Computed values

We ran r2SCAN meta-GGA on Cr2GdSi2 (I4/mmm) and found that its shear elastic modulus is 70.1 GPa, its modulus of elasticity in tension is 170 GPa, its Poisson's ratio is 0.21, its density is 6.12 g/cm³, its B is 98.0 GPa and its A^U is 0.43. When La2NiRhB2N2 (P-4m2) is calculated with r2SCAN meta-GGA, the shortest B–N distance is 1.46 Å, the shortest Ni–B distance is 2.18 Å, the shortest Rh–B distance is 2.18 Å and the shortest La–N distance is 2.54 Å. When Heusler AlCu2Hf (Fm-3m) is calculated with r2SCAN meta-GGA, the average atomic basin volume of copper from Bader analysis is 17.1 Å³, the average atomic basin volume of hafnium from Bader analysis is 13.7 Å³ and the average atomic basin volume of aluminum from Bader analysis is 10.5 Å³. We ran r2SCAN meta-GGA on AgCuS2 (Pmmm) and found that its unscreened Drude plasma energy is 4.39 eV, its lowest unscreened intraband plasma energy over electric-field directions is 3.13 eV, its lowest plasmon energy is 3.29 eV, its width of the transparency window above the plasmon is 0.00 eV, its total solar absorptance of an opaque surface is 54 % and its daylight transmission at 10 nm thickness is 56 %. When HfZn3 (P6_3/mmc) is calculated with r2SCAN meta-GGA, the DOS at EF with SOC is 0.45 per eV per atom and the cohesive energy with SOC is 2.84 eV/atom. We ran r2SCAN meta-GGA on B2 ZrCo (Pm-3m) and found that its average atomic basin volume of zirconium from Bader analysis is 14.4 Å³ and its average atomic basin volume of cobalt from Bader analysis is 18.6 Å³. When CoFe2Rh (P4/mmm) is calculated with r2SCAN meta-GGA, the magnetic polarization J is 2.15 T and the P(EF) is -53 %. When Ag4Au5Sn (P4/mmm) is calculated with r2SCAN meta-GGA, the calculated band gap including spin-orbit coupling is 0.00 eV.